First-principles data

When the MoH2Cl3 + Cl⁺ + 2e⁻ channel in the electron ionization of gas-phase MoH2Cl4 is calculated with PBE0-D3(BJ)//ωB97X-D3(BJ) (remark: not checked against measurements; the neutral has a lower form), the thermodynamic energy threshold E_thr at 0 K is 14.89 eV.
We ran transition-state theory on r2SCAN+rVV10 (no better than guessing on published processes) on the initial uptake of tetrakis(dimethylamido)hafnium after the inhibitor 1,2,4-triazole (100 Pa; a layer with a one-molecule gap in each cell wherever it stays) on bare W(110) vs. amorphous Si3N4 (4.3 nm⁻² NH2, 4.3 nm⁻² NH) (precursor at 10 Pa) (remark: this method missed its lab check on sticking probabilities; first steps on ideal surfaces, not a film's selectivity; one patch of a glass that a learned potential made; the slab has a lower form; this approach missed its lab check on selectivity; uptake on W(110) may be too high) and found that its log10(R_W(110)/R_Si3N4) for uptake at 150 °C is 0.8, its log10(R_W(110)/R_Si3N4) for uptake at 250 °C is 2.3 and its log10(R_W(110)/R_Si3N4) for uptake at 350 °C is 3.4.